Computed values

At the r2SCAN+rVV10 level, the reaction SiH2Cl* → SiH2* + Cl* (decomposition of an adsorbed fragment; the group's Cl moves to a surface Ge atom that is three or more bonds from its site, and its Si atom bonds to a surface Ge atom that is two bonds from its site) at the two atoms of one dimer (Ge-SiH2Cl and Ge-Cl) on Si(001) 2×1 surface with the first layer replaced by Ge, without co-adsorbates (2.36 nm² supercell) (remark: a state with two lone dangling bonds may have a lower, spin-polarized form) shows a zero-point correction to ΔE$_{rxn}$ of -0.01 eV.